Computed values

| Formula | Functional | Shortest bond from adsorbate Ta to surface N [Å] | Shortest bond from adsorbate Ta to surface Ta [Å] | Shortest bond from adsorbate C to surface Ta [Å] | Longest Ta-C bond length within the adsorbate [Å] | Longest C-C bond length within the adsorbate [Å] |
|---|---|---|---|---|---|---|
| Ta(cyclo[CCHCHCHCH]) adsorbed on N-terminated ε-TaN(10-11) | rev-vdW-DF2 | 2.03 | 2.79 | 2.24 | 2.46 | 1.48 |